Calculated properties

At the r²SCAN level, 1T-VSe2 [P-3m1] shows a sliding barrier ΔE_slide of 1.13 meV Å⁻² and a barrier height for layer gliding (at the higher-barrier gap where there are two) of 1.13 meV Å⁻².
According to r²SCAN, Ti3N2 [C2/m, monoclinic] has an average volume per atom of 11 Å^3/atom.
At the r²SCAN level, Sc4Ag3Zn [P4/mmm, tetragonal] shows a bulk modulus of 87 GPa.
According to r²SCAN, an isolated Tc solute atom in Hf3TiN4 [R-3m, rhombohedral] has an E_sol(Tc) of 1.32 eV, a dissolution energy of technetium at saturation of 1.45 eV and a lattice volume change per dissolved technetium atom of -2.6 Å3.
According to r²SCAN, Sr3Sc2O5Se [P4/mmm, tetragonal] has an average volume per atom of 17 Å^3/atom.
At the HSE level, In2Ti2O7 [C2/m, monoclinic] shows a computed direct band gap of 4.86 eV and a bandgap calculated with spin–orbit coupling (SOC) of 4.86 eV.
According to r²SCAN, tetragonal SrSnO3 has a total magnetic moment per atom of 0.0 μ_B/atom.
At the r²SCAN level, LiNbO3-type LiUO3 shows a bulk modulus of 93 GPa.
At the r²SCAN level, CaPdF4 [I4/mcm, tetragonal] shows an average volume per atom of 13 Å^3/atom.
At the HSE level, IrPTe [Pbca, orthorhombic] shows a computed direct band gap of 1.59 eV and a bandgap calculated with spin–orbit coupling (SOC) of 1.53 eV.
According to r²SCAN, S in an interstitial position (S_{i}) in La2Ga6Al [P-3m1, trigonal] has a S binding energy (one added atom) of -0.06 eV, a V(host + one S atom) − V(host) of 28.3 Å3 and a change in total magnetic moment of the cell on adding one S atom of 0.00 Bohr magnetons.
According to r²SCAN, the (010) surface of ZrGa2-type TiAl2 has an electron work function of 4.3 eV.
According to r²SCAN+rVV10, the (112) surface of HgCdTe2 [P-4m2, tetragonal] has an E_surf of 0.3 J/m2.
At the r²SCAN level, TaVW [P4/nmm, tetragonal] shows an E_form of 0.0 eV atom⁻¹.
At the the study of adsorption in the RPA (on RPBE's orbitals and structures) level, the (001) surface of MoPd7 [I4/mmm, tetragonal] shows a ΔE_RPA(top − best non-top site) for CO of 0.31 eV and an E(top) − E(best other site) for H in the RPA of 0.67 eV.
At the r²SCAN+rVV10 level, KCdAs [P4/nmm, tetragonal] shows a shear modulus μ of 18 GPa and a Young's modulus of 46 GPa.